According to r2SCAN on r2SCAN+rVV10 geometries, reacted SiMe3(NMe2) (split into C4H12NSi (on Ta), CH2 (on Ta) and H (on Ta)) on bare θ-TaN(0001), ending in Ta (adsorbed at a surface density of 1.12 × 10¹⁴ per cm²) (remark: the surface is metastable, as it has a lower form; other products may be lower) has a work function with the adsorbate present of 3.54 eV.
According to r2SCAN on r2SCAN+rVV10 geometries, intact adsorbed tBuNH2 on clean Mo(110) surface (adsorbed at a surface density of 0.89 × 10¹⁴ per cm²) has a work function with the adsorbate present of 3.48 eV.